Compound; Case; Theory; Remark; Thermodynamic threshold energy at 0 K [eV]
the gas-phase dissociative ionization e⁻ + SiH3Cl → SiH3⁺ + Cl + 2 e⁻; -; ωB97M-V//ωB97X-D3(BJ); not checked against measurements; 12.67
gas-phase ion-pair formation e⁻ + SnMe2(tBu) → SnMe2⁻ + tBu⁺ + e⁻; -; r2SCAN-D4//ωB97X-D3(BJ); not checked against measurements; 7.06
gas-phase dissociative ionization e⁻ + Ta(NtBu)H3 → Ta(NtBu)H2 + H⁺ + 2 e⁻; -; CCSD(T)//ωB97X-D3(BJ); not checked against measurements; 17.03
Cl-loss channel forming InCl2(PH3)⁻ in DEA to gaseous InCl3(PH3); -; r2SCAN-D4//ωB97X-D3(BJ); not checked against measurements; 0.97
the gas-phase dissociative electron attachment e⁻ + InMe(O2CH) → In(O2CH)⁻ + CH3; -; PBE0-D3(BJ)//ωB97X-D3(BJ); not checked against measurements; 0.36
gas-phase dissociative electron attachment e⁻ + SnCl4(NMe3) → SnCl3(NMe3)⁻ (as loosely held pieces) + Cl; -; PBE0-D3(BJ)//ωB97X-D3(BJ); not checked against measurements; 0.04
gas-phase dissociative ionization e⁻ + CH3C≡CH → CH2C≡CH + H⁺ + 2 e⁻; parent molecule: propyne; B2GP-PLYP-D3(BJ)//ωB97X-D3(BJ); this method's mean absolute error is over its lab check's limit; 17.39
gas-phase dissociative ionization e⁻ + Si(OH)2(OEt) → Si(OH)2⁺ + OEt + 2 e⁻; -; B2GP-PLYP-D3(BJ)//ωB97X-D3(BJ); "not checked against measurements; a structure keeps a stray imaginary mode"; 11.87
O-loss channel forming ZrI⁻ in DEA to gaseous ZrOI; -; CCSD(T)//ωB97X-D3(BJ); "not checked against measurements; some of this molecule's thresholds have a large triples correction"; 6.66
gas-phase dissociative ionization e⁻ + SnH2(PMe3) → SnH(PMe3) + H⁺ + 2 e⁻; -; PBE0-D3(BJ)//ωB97X-D3(BJ); not checked against measurements; 16.22
gas-phase ion-pair formation e⁻ + Zn(CH2tBu)Cl → Zn(CH2tBu)⁺ + Cl⁻ + e⁻; -; r2SCAN-D4//ωB97X-D3(BJ); not checked against measurements; 7.87
dissociative electron capture by gaseous GaH2(NiPr2) to form the GaH2⁻ anion and neutral NiPr2; -; PBE0-D3(BJ)//ωB97X-D3(BJ); not checked against measurements; 2.11
dissociative electron ionization of gaseous Mo(allyl) to the allyl cation, a neutral molybdenum atom and 2 electrons; -; ωB97M-V//ωB97X-D3(BJ); not checked against measurements; 9.78
gas-phase dissociative electron attachment e⁻ + BCl2(Me-amd) → BCl(Me-amd) + Cl⁻; Me-amd: N,N'-dimethylacetamidinato; B2GP-PLYP-D3(BJ)//ωB97X-D3(BJ); not checked against measurements; 0.91
gas-phase reaction e + SbFBr → SbF + Br⁺ + 2e; -; ωB97M-V//ωB97X-D3(BJ); not checked against measurements; 14.43
gas-phase dissociative electron attachment e⁻ + TaCl5(NCMe) → TaCl4(NCMe)⁻ + Cl; NCMe: acetonitrile; r2SCAN-D4//ωB97X-D3(BJ); not checked against measurements; 1.98
gas-phase dissociative ionization e⁻ + Ni(C2Me2)(CO)2 → Ni(C2Me2)(CO) + CO⁺ + 2 e⁻; C2Me2: 2-butyne; ωB97M-V//ωB97X-D3(BJ); not checked against measurements; 15.73
gas-phase electron-impact dissociative ionization IrCl3(NH2) + e⁻ → NH2⁺ + IrCl3 + 2e⁻; -; r2SCAN-D4//ωB97X-D3(BJ); not checked against measurements; 13.76
gas-phase negative ion formation via e⁻ + SnHBr → SnH + Br⁻; -; B2GP-PLYP-D3(BJ)//ωB97X-D3(BJ); not checked against measurements; 0.10
gas-phase ion-pair formation e⁻ + TiF4(PMe3) → TiF3(PMe3)⁺ + F⁻ + e⁻; -; ωB97M-V//ωB97X-D3(BJ); not checked against measurements; 8.53
gas-phase dissociative electron attachment e⁻ + MoCl4(OEt) → MoCl3(OEt)⁻ + Cl; -; ωB97M-V//ωB97X-D3(BJ); "not checked against measurements; far from the other functionals"; -0.22
gas-phase dissociative electron attachment e⁻ + InMeF(dmp) → InF(dmp) + CH3⁻; dmp: 3-dimethylaminopropyl; ωB97M-V//ωB97X-D3(BJ); not checked against measurements; 2.75
gas-phase dissociative ionization e⁻ + Ru(NMe2)2 → Ru(NMe2)⁺ + NMe2 + 2 e⁻; -; ωB97M-V//ωB97X-D3(BJ); "not checked against measurements; a ground state's spin is unsure"; 9.53
gas-phase ion-pair formation e⁻ + AlMeEt → AlEt⁺ + CH3⁻ + e⁻; -; r2SCAN-D4//ωB97X-D3(BJ); not checked against measurements; 9.43